DFT results

Q: What does MACE-MPA-0 (machine-learned potential) give for Ge2CSe6 (space group C222) (remark: doubtful: it relaxed to a cell whose proportions differ from the given one's by over 8%)?
A: The volume per atom is 32.9 Å³/atom.